Simulation summary

| Crystal | Space group | Functional | Poisson's ratio (Hill average) | Longitudinal speed of sound in a polycrystal [km/s] | Transverse speed of sound in a polycrystal [km/s] | Elastic Debye temperature [K] |
|---|---|---|---|---|---|---|
| cubic MgZrIrAl | F-43m, no. 216 | WC | 0.314 | 5.242 | 2.730 | 357.9 |